Calculated properties

crystal  space group  method  result
Ti2WCu6  P6/mmm  PET-MAD-S 1.6 (machine-learned potential)  enthalpy of formation 0.0 eV atom⁻¹
CrPbS2  R-3m  DFT (LDA)  computed energy gap 0.0 eV